## restructured C54 TiSi2(001) with 5.1 S nm⁻² adsorbed on the initially bare surface, reaction 1/2 S2(g) → S(surface), 1.57 nm² cell
rev-vdW-DF2//r2SCAN+rVV10 results
remark: not checked against measurements; a rebuilt layer, which a real surface needn't reach
avg. reaction energy, zero to current coverage: -2.72 eV
mean energy of reaction for raising the coverage from 3.8 per nm² to this value: -2.64 eV